Within r²SCAN+rVV10, a gain peak (mostly the antisymmetric deformation of CH3 bonded to Si; the higher in wavenumber of 2 such) in the infrared difference spectrum (after less before, reacting groups only, field normal to the surface, 20 cm-1 line width) of the step SiMe3(NMe2) → SiMe3* + NMe2* on bare α-Al2O3(0001) (1.4 nm² cell) (remark: such values missed their lab check in r2SCAN+rVV10; the product may have lower forms) is found to have a harmonic frequency of 1474 cm⁻¹. Cl_i–C_Si in c-silicon (charge +1, C1 symmetry, local vibrational mode: the 2nd highest of 3, mainly a stretch of Si-C) was studied in PBEsol at r²SCAN's lattice, where its harmonic vibrational frequency (64-site supercell, single k-point) equals 607 cm⁻¹. H_i–Sn_Hf in m-hafnia (charge +1, C1 symmetry, local vibrational mode: the highest of 2, mainly a stretch of O-H) was studied in PBEsol at r²SCAN's lattice, where its harmonic vibrational frequency equals 3305 cm⁻¹. Within r²SCAN+rVV10, the band of the symmetric C-H stretch of CH3 bonded to O (one mode per cell) at the reacting site after the step O-H* + Hf(MeCp)2Me(OMe) → O-Hf(MeCp)2(OMe)* + CH4 on (101) surface of α-cristobalite SiO2 with 4.9 Q³ silanols/nm² (lateral cell size 1.6 nm²) (remark: such values missed their lab check in r2SCAN+rVV10; the product may have lower forms) is found to have a harmonic frequency of 2977 cm⁻¹, a Morse-corrected vibrational frequency of 2847 cm⁻¹ and a harmonic frequency with H replaced by D of 2133 cm⁻¹. Within r²SCAN+rVV10, the band of the S-C stretch of CH2 bonded to C and S (mixed with the skeletal bend at Ru bonded to 9 Ru and S; one mode per cell) at the reacting site after the step EtSH → SEt* + H* (EtSH dissociates at a bond to H) on clean Ru(0001) surface (lateral cell size 1.0 nm²) (remark: such values missed their lab check in r2SCAN+rVV10; the product may have lower forms) is found to have a harmonic frequency of 632 cm⁻¹ and a harmonic frequency with H replaced by D of 601 cm⁻¹. A gain peak (mostly the N-H stretch of hydrogen-bonded NH2 bonded to two Si; the lower in wavenumber of 2 such) in the infrared difference spectrum (after less before, reacting groups only, field normal to the surface, 20 cm-1 line width) of the step N-MoF5* + N2H4 → N-MoF4(NHNH2)* + HF (earlier: MoF6 binds at N-H and loses F as HF; one surface proton had also moved) on (0001) face of beta-Si3N4 carrying 6.0 NH2 sites and 6.0 NH sites per nm² (lateral cell size 1.5 nm²) was studied in r²SCAN+rVV10 (remark: such values missed their lab check in r2SCAN+rVV10; the product may have lower forms), where its harmonic frequency equals 3103 cm⁻¹. Within HSE06 at r²SCAN's lattice, Cl_O–C_O in monoclinic zirconium dioxide (P2_1/c, monoclinic) (charge +3, at a 3-fold site of O, C1 symmetry, local vibrational mode: the only one, mainly a stretch of O-C) (remark: its lab check passed, but had no case like this) is found to have a harmonic vibrational frequency of 944 cm⁻¹. Within r²SCAN+rVV10, the band of the Ge-H stretch of GeH bonded to three Ge (2 modes per cell) at the reacting site before the step SiH3* → SiH* + H2(g) (at two bonded surface atoms (Ge-SiH3 and Ge-H)) on otherwise H-covered Ge(110) (1.4 nm² cell) is found to have an intensity-weighted mean harmonic frequency of 2060 cm⁻¹, a Morse-corrected vibrational frequency of 1979 cm⁻¹ and a harmonic frequency with H replaced by D of 1466 cm⁻¹.